Computed values

| Compound | Case | Theory | Remark | Result |
|---|---|---|---|---|
| clean GaAs(110) | Si atom (in ClH2Si; bonded to 2 H and Cl, and to As of the surface) of reacted SiH2Cl2 (split into ClH2Si (on As) and Cl (on Ga)), θ = 0.74 nm⁻² | HSE06 ΔSCF on r²SCAN+rVV10 geometries | its lab check passed, but had no case like this; other products may be lower | Si 2p3/2 XPS peak position on a binding-energy scale zeroed at the adsorbate-free surface's vacuum level and calibrated with one measured line 106.45 eV |
| ZrO2:Si (6.25 cat%) in the monoclinic P21/c phase | Zr30Si2O64 SQS supercell, one configuration, matched to the polar phase's (111) plane at -2% biaxial strain, own lowest-energy orientation | r²SCAN+rVV10 | not checked against measurements; the polar phase is strongly distorted; the monoclinic phase is strongly distorted | relative energy with respect to the ferroelectric Pca2_1 film -6.9 meV per formula unit |
| O vacancy holding one H in amorphous In-Ga oxide (In:Ga = 2:1) | mean over 8 sites with 2 In and 1 Ga nearby | HSE | a learned potential made the glass; not checked against measurements; leaves out levels buried in the valence band; some of its traps are shallow in r2SCAN, and may ionise in a larger cell | occupied defect-state KS energy minus CBM energy, charge -1 -0.66 eV |
| amorphous Si3N4 surface with 4.3 NH2 nm⁻² and 4.3 NH nm⁻² | reaction N-H* + APTES → N-Si(OEt)2(C3H8N)* + EtOH (APTES = (3-aminopropyl)triethoxysilane), 1.16 nm² supercell, gas pressure 10 Pa | transition-state theory on r²SCAN+rVV10 | this method missed its lab check on sticking probabilities; a higher saddle may lie on the way; crowded by its periodic images; its edge-sharing tetrahedra may be unusually reactive; one patch of a glass that a learned potential made; the slab has a lower form; with estimated vibrations | base-10 logarithm of the Arrhenius A factor for reaction from the adsorbed precursor state in s⁻¹ at 250 °C 12.2; common logarithm of the forward reaction rate coefficient (per second, from the adsorbed state) at 250 °C -1.0 |
| SiMe3(NEt2) adsorbed on bare Cu(111) | molecularly adsorbed at 1.14 per nm² | r²SCAN+rVV10 | - | total Bader charge summed over the adsorbate atoms, net of nuclear charge -0.01 e; work function change upon adsorption -0.81 eV |
| HfO2 + 6.25 at.% Ti (cation basis), orthorhombic Pbca, antipolar | Hf30Ti2O64 SQS supercell, one configuration, matched to the polar phase's (111) plane at 0% biaxial strain, own lowest-energy orientation | GGA-PBEsol | not checked against measurements | relative energy with respect to the ferroelectric Pca2_1 film -13.7 meV per formula unit |
| pristine Mo(110) | reaction MoO2Cl2 → MoO2Cl* + Cl* at a full inhibitor layer of aniline (bound by aniline → C6H6N* + ½ H2; 2.6 per nm²), 1.54 nm² supercell, gas pressure 10 Pa | transition-state theory on r²SCAN+rVV10 | not checked against measurements; from a constrained structure, not a true saddle; the adsorbed precursor is ionized, so this holds only at about one per cell; the product can fall back, so it assumes a further step that takes 1 s; the top may be a constrained point on the way into the layer; with estimated vibrations | lg(r_net / s⁻¹) per site, competing pathways excluded, T = 250 °C -10.9; lg(r_net / s⁻¹) per site, competing pathways excluded, T = 400 °C -11.6; lg(r_net / s⁻¹) per site, competing pathways excluded, T = 550 °C -12.1 |
| C vacancy near the interface of SiO2 on 4H-SiC(11-20) | 3.8 Å inside the 4H-SiC as measured from interface 1, site with 4 bonds to Si | HSE | one site in one model | net spin moment of the cell at charge 0 0.00 μ_B; d(Si–Si), shortest across the vacancy in the 0 charge state 2.71 Å |